DFT results

Compound	Case	Theory	Remark	Result
amorphous oxide with a metal composition of In:Ga:Zn = 4:1:1	H on metal at interstitial H (charge -1)	LAK on r2SCAN geometries	such values missed their lab check, which had only other elements; a learned potential made the glass; some sites aren't minima in HSE06; some sites include a lasting rearrangement of the glass; most sites probably have a lower form	size of the quadrupole coupling C_Q of ²H (mean over 28 sites) 0.058 MHz; size of the quadrupole coupling C_Q of ²H (lowest of 28 sites) 0.029 MHz; size of the quadrupole coupling C_Q of ²H (highest of 28 sites) 0.083 MHz; scatter (1σ) of the size of the quadrupole coupling C_Q of ²H (over 28 sites) 0.015 MHz; size of the quadrupole coupling C_Q of ²H (mean over the 7 sites where it's bonded to 2 In) 0.055 MHz
amorphous In-Ga-Zn oxide (In:Ga:Zn = 1:3:6)	hydroxyl's H at interstitial H (charge -1; with two electrons trapped on metals)	r2SCAN meta-GGA	such values missed their lab check, which had only other elements; a learned potential made the glass; some sites may ionize in a larger cell; some sites include a lasting rearrangement of the glass; most sites are probably less stable than at charge +1	size of the quadrupole coupling C_Q of ²H (mean over the 3 sites where its O is bonded to 1 In and 2 Zn) 0.245 MHz; size of the quadrupole coupling C_Q of ²H (mean over the 4 sites where its O is bonded to 2 Zn) 0.256 MHz; size of the quadrupole coupling C_Q of ²H (mean over the 4 sites where its O is bonded to 3 Zn) 0.261 MHz